DFT results

Crystal; Space group; System; Theory; Remark; Result; observed
BiP₃ (bismuth phosphide); #146; -; PET-OMAD-S (machine-learned potential); -; volume 23.2 A^3/atom; -
CsKNa₂Se₂ (cesium potassium sodium selenide); #99; -; PET-OMat-S (machine-learned potential); -; "single-crystal elastic constant C44 7.47 GPa; Voigt-Reuss-Hill Poisson ratio ν_VRH 0.294; polycrystalline longitudinal elastic wave velocity vl 3.051 km s⁻¹; speed of sound (shear waves, polycrystal) 1.649 km s⁻¹; θD from the mean sound velocity 171.6 K"; -
WRh₄ intermetallic; #139; -; r2SCAN; -; volume 14.2 A^3/atom; -
TaW₂MoAs₄ (tantalum tungsten molybdenum arsenide); #38; constrained to the TaW₂MoP₄ lattice; HSE12s; -; theoretical band gap 0.00 eV; -
NbRuPdCu intermetallic; #47; constrained to the NbRuNiCu lattice; r2SCAN; -; "average DOS within approximately ±0.2 eV of the Fermi level 0.254 states/eV per atom; average Fermi velocity 4.791 10⁵ m/s"; -
Al5PSb4; R3m; at 1.5 GPa; vdW-DF2; -; volume 29.0 A^3/atom; -
D022 niobium trialuminide; #139; -; PET-OMAD-S (machine-learned potential); -; "single-crystal elastic constant C44 83.85 GPa; Voigt-Reuss-Hill Poisson ratio ν_VRH 0.202; polycrystalline longitudinal elastic wave velocity vl 7.037 km s⁻¹; speed of sound (shear waves, polycrystal) 4.303 km s⁻¹; θD from the mean sound velocity 565.4 K"; -
BaMgPt₂Al intermetallic; #119; -; PBEsol; -; "average DOS within approximately ±0.2 eV of the Fermi level 0.457 states/eV per atom; GH 28.90 GPa; Hill-averaged Young's modulus 77.74 GPa; single-crystal elastic constant C11 116.5 GPa; single-crystal elastic constant C12 54.96 GPa; single-crystal elastic constant C13 71.62 GPa"; -
K4Pb2S2TeSe; Pm; -; PBEsol; -; bulk modulus B0 14 GPa; -
Sr₂TaNbF₁₄ (strontium tantalum niobium fluoride); #6; +1.5% biaxial strain parallel to (001), zero out-of-plane strain; HSE06; -; theoretical band gap 6.93 eV; -
SSeZn₂; #115; -; rSCAN; -; volume 21.1 A^3/atom; -
Lu3CuO6; P-1; +3% uniaxial strain along [100]; PBEsol; without LO-TO splitting; highest-frequency Γ mode without LO–TO splitting 629 cm⁻¹; -
O₁₁Sc₂Si₃Sn; #1; -; r2SCAN+rVV10; doubtful; directional harmonic mean hole mass ⟨1/mh*⟩⁻¹ 5.031 mₑ; -
In₂Na₄PSb; #38; -; r2SCAN; -; formation enthalpy -0.24 eV/atom; -
Cu₆S₄Se₄SnW; #44; +2.4% biaxial strain parallel to (010), zero out-of-plane strain; PET-OMat-S (machine-learned potential); -; "energy difference ΔE with respect to the unstrained lattice 8.793 meV/atom; mean in-plane stress σ∥ (positive = tensile) 2.596 GPa"; -
Ga2SbAs; I-42d; -; r2SCAN; -; theoretical band gap 0.60 eV; GaAs0.5Sb0.5 (alloy, F-43m): band gap = 0.81 eV
Rb2TeO2F4; C2/m; -; r2SCAN+D4; -; volume 16.6 A^3/atom; -
TaRu₂Cu intermetallic; #119; -; MACE-MPA-0 (machine-learned potential); -; formation enthalpy -0.06 eV/atom; -
BaScF₅ (barium scandium fluoride); #123; -; PET-MAD-S 1.6 (machine-learned potential); -; "single-crystal elastic constant C44 26.98 GPa; Voigt-Reuss-Hill Poisson ratio ν_VRH 0.303; polycrystalline longitudinal elastic wave velocity vl 5.705 km s⁻¹; speed of sound (shear waves, polycrystal) 3.031 km s⁻¹; θD from the mean sound velocity 430.1 K"; -
HgZnSn₂Sb₄ (mercury zinc tin antimonide); #82; -; r2SCAN; -; volume 33.2 A^3/atom; -
15R-zinc monosulfide; -; +4.5% biaxial strain parallel to (0001), zero out-of-plane strain; HSEsol; doubtful: a label or description may not fit the structure that was computed; theoretical band gap 2.81 eV; unstrained ZnS (cubic, F-43m): band gap = 3.68 eV (298 K)
tribarium silicate; #215; -; HSE06+BSE; -; refractive index at λ = 589 nm from the Bethe–Salpeter equation 1.897; -
KLi₂As (potassium lithium arsenide); #160; -; PBEsol; doubtful: the gap is so narrow that the bands may be inverted; directional harmonic mean hole mass ⟨1/mh*⟩⁻¹ 0.503 mₑ; -
AsMoO₆Sr; #149; -; HSE06; -; formation enthalpy -1.96 eV/atom; -
LiTiZnGa intermetallic; #47; -; PBEsol; -; theoretical band gap 0.00 eV; -
Al₂As₃In₂N; #38; -; PBEsol; -; volume 21.6 A^3/atom; -
Mn4AlC; I422; -; r2SCAN; -; formation enthalpy 0.58 eV/atom; -
Hg2ZnTe3; Imm2; -; r2SCAN; -; volume 33.0 A^3/atom; -
γ′-Co₃Ti; -; -3.6% biaxial strain parallel to (111), zero out-of-plane strain; r2SCAN; "doubtful; without LO-TO splitting"; highest-frequency Γ mode without LO–TO splitting 350 cm⁻¹; -
As₂In₄NP; #160; -; PBEsol; -; lowest Γ-point phonon frequency excluding acoustic modes (imaginary reported as negative) 32.79 cm⁻¹; -
CaGeK₂O₄; #82; -; r2SCAN; without LO-TO splitting; highest-frequency Γ mode without LO–TO splitting 750 cm⁻¹; -
Ag4Al3; Immm; -2% biaxial strain in the (001) plane; PBEsol; -; lowest Γ-point phonon frequency excluding acoustic modes (imaginary reported as negative) 62.06 cm⁻¹; -